DFT results

Formula	Symmetry	System	Theory	Cell volume per atom [A^3/atom]
Ce2Se2BrCl	P-4m2	-	PET-OMat-S (machine-learned potential)	26.1
tetragonal TiHfCN	#123	-	DFT (LDA)	10.6
tetragonal Mn$_2$NiIn$_3$	#123	ε$_{biax}$ = +2% in the (110) plane	DFT-PBEsol	16.4
Y2Cu2Ge	Cmmm	-	SevenNet-0 (machine-learned potential)	19.5
tetragonal MnFe$_2$Co	#139	-	MEAM (force field)	11.7
cubic CaSiS$_3$	#221	-	r²SCAN+D3(BJ)-ATM	19.1
Ta2Co3NiSi6	R3m	-	DFT-r2SCAN	13.8
rhombohedral Pb$_7$S$_3$Se$_3$Te	#160	-	DFT-PBEsol	27.9